DFT results

compound; case; theory; bond length r(F–Si) in the defect centre [Å]
4H-silicon carbide; fluorine at the carbon position adjacent to scandium at the silicon position, 4H polytype, charge 0, C1 but nearly Cs symmetry; HSE06 at r²SCAN's lattice; 1.630